Computed values

compound & system & method & remark & result \\
\hline
H$_2$_ad → 2 H_ad on Ru(0001) with a preadsorbed Cl layer of 6.9 atoms nm⁻² & A = 1.02 nm² & rev-vdW-DF2 & this method missed its lab check on clean surfaces' barriers; any barrier to entering the layer is left out & transition-state energy relative to the gas-phase reactant 0.04 eV \\
elementary step Ir(CH$_2$CHCH$_2$)$_3$* → Ir(CH$_2$CHCH$_2$)$_2$* + CH$_2$CHCH$_2$* on Ir(211) at an H precoverage of 5.5 nm⁻² & A = 1.82 nm² & RPBE//rev-vdW-DF2 & any barrier to entering the layer is left out & transition-state energy relative to the gas-phase reactant -0.50 eV \\
reaction MoH2(EtCp)2* → MoH(EtCp)2* + H* on Mo(110) precovered with 9.1 CO per nm² & A = 1.75 nm² & RPBE//rev-vdW-DF2 & - & transition-state energy relative to the gas-phase reactant 1.65 eV; ΔΔE_TS (covered − clean, each vs. gas phase) 3.61 eV \\
CH$_3$CH$_2$I* → CH$_2$CH$_2$I* + H* on Rh(111) precovered with 3.0 PF$_3$/nm² & A = 1.01 nm² & optB88-vdW//rev-vdW-DF2 & the same calculation in rev-vdW-DF2 missed its lab check on clean surfaces' barriers; any barrier to entering the layer is left out; further bonds break past the saddle & transition-state energy relative to the gas-phase reactant -0.45 eV \\